First-principles data

Formula  Symmetry  Case  Functional  Calculated widest gap near the Fermi level [eV]  Calculated gap between filled and empty levels [eV]  Net spin moment of the cell [μB]  Largest spin moment on one atom [μB]
osmium ruthenium phosphide (OsRuP4)  #10  point defect Co_Ru, 1 in every 8 substituted  DD-RSH-CAM  0.812  0.812  1  1.848